Simulation summary

LiSr2NSe (space group P4/mmm); vdW-DF3-opt1; volume: 21.1 Å³/atom